Calculated properties

Calculations on cubic Ba2BiTaO6 (Fm-3m) with DFT (PBEsol) yield an a-axis length of 8.589 Å, a crystal density of 7.973 g/cm3, a ⟨d_NN⟩ of 2.229 Å, a minimum distance from Bi to its nearest neighbors of 2.308 Å and a longest Bi–X distance (X = first-shell neighbor) of 2.308 Å.

With PBE+D3(BJ), we obtain for MoW2NbSe8 (Pmm2) (uniaxial [001] strain of +3%, laterally clamped) a strain energy per atom of 9.456 meV per atom and a uniaxial stress (tension positive) of 4.996 GPa.

Calculations on niobium iron antimonide (F-43m) with DFT-LDA yield a min. optical phonon freq. at Γ (imag. as negative) of 215.9 cm^-1.

With optB86b-vdW, we obtain for ScNbO4 (P-4m2) (remark: doubtful: it includes the strain energy of another functional's geometry) an E_form of -3.12 eV atom⁻¹.

Calculations on AlB2N2P (Cm) (+1% (001) biaxial strain, out-of-plane dimension fixed) with r²SCAN+D3(BJ) yield a ⟨d_NN⟩ of 1.622 Å, a minimum distance from P to its nearest neighbors of 1.815 Å and a longest P–X distance (X = first-shell neighbor) of 2.041 Å.

With rev-vdW-DF2, we obtain for Co2Al5 (C2/m) (+1.6% biaxial strain in the (100) plane) a density of states within about 0.2 eV of the Fermi energy of 0.428 states/eV per atom.

Calculations on ThCN (C2/m) ((100)-plane biaxial strain: +1%) with DFT (PBEsol) (remark: doubtful: the cell isn't fully relaxed; without LO-TO splitting) yield a highest phonon wavenumber at q = 0 (without LO–TO splitting) of 1832 cm^-1.

With DFT (PBE), we obtain for ordered CGe0.5Si2.5 (Cm) a theoretical energy gap of 0.00 eV.